Computed values

Compound & Symmetry & System & Functional & Remark & Result \\
\hline
Hf3ZrNi4Ga2BiSb & C2, no. 5 & - & hybrid DFT (HSE06) & - & formation energy -0.71 eV per atom \\
ordered Cd0.25Zn0.75Te & R3m, no. 160 & neutral interstitial Cu (Cu_i), 32-atom cell, from the pure elements & DFT-PBEsol & - & ΔEf 1.89 eV \\
HfZrCS & P-6m2, no. 187 & P-for-S substitution (P_S) (next to 6 Hf), 1 in 8 & r²SCAN+D3(BJ) & - & substitutional energy 0.96 eV \\
CaBi2ZrO6 & R3, no. 146 & Sn-for-Bi substitution (Sn_Bi) (site 2 of 2), 1 in 8 & SOGGA & doubtful: it includes the strain energy of another functional's geometry & substitutional energy 0.44 eV \\
Nb4Mn5Al & P4/mmm, no. 123 & - & DFT (r2SCAN) & - & DOS near EF (about ±0.2 eV) 0.572 states/eV per atom; spin polarisation in the vicinity of the Fermi level -60.32 %; largest local spin magnetic moment μ_spin 1.241 Bohr magnetons \\
ScPt9Sn2 & P4/mmm, no. 123 & neutral Sc-on-Sn antisite defect (Sc_Sn), 24-atom cell, from the pure elements & SevenNet-l3i5 (machine-learned potential) & - & ΔEf -2.65 eV \\
ScHfRhCo & F-43m & (110) surface, 6.7 Å film & hybrid DFT (HSE06) & - & spin polarisation in the vicinity of the Fermi level -0.48 %; largest local spin magnetic moment μ_spin 1.740 Bohr magnetons \\
La2SeF2Cl2 & R-3m & sheet, 1 layer & r²SCAN+D3(BJ) & - & direction-averaged hole mass mh (harmonic mean) 0.648 mₑ \\
HfSn2S6 & C2/m, no. 12 & - & rev-vdW-DF2 & - & average volume per atom 22.9 Å³/atom \\
rutile (TiO2) & - & Rh-for-Ti substitution (Rh_Ti), 1 in 16 & EV93 & - & total magnetic moment per cell 0.999 Bohr magnetons; largest local spin magnetic moment μ_spin 0.565 Bohr magnetons \\
NaAuI4O12 & P1, no. 1 & W-for-I substitution (W_I) (site 2 of 4), 1 in 8 & DFT-PBEsol & - & calculated gap between the highest occupied and lowest unoccupied levels 0.344 eV \\
(001) TiNb10 surface & C2/m, no. 12 & 6.2 Å film & DFT (r2SCAN) & - & DOS near EF (about ±0.2 eV) 1.100 states/eV per atom \\
RbBS2 & R-3c & (10-11) surface, 11.2 Å film & hybrid DFT (HSE06) & - & conduction band minimum below the vacuum level 2.14 eV \\
L12 TiPt3 & Pm-3m, no. 221 & Ta-for-Ti substitution (Ta_Ti), 1 in 8 & WC & - & DOS near EF (about ±0.4 eV) 0.929 states/eV per atom \\
(100) Y4Ru3Ni surface & I4/mmm, no. 139 & 7.1 Å film & DFT-PBEsol & - & calculated E_gap 0.00 eV \\
cubic BaFeO3 & Pm-3m, no. 221 & As-for-Fe substitution (As_Fe), 1 in 7 & hybrid DFT (HSE06) & doubtful: the result may have an error that comes from the set-up or the analysis & largest local spin magnetic moment μ_spin 3.712 Bohr magnetons \\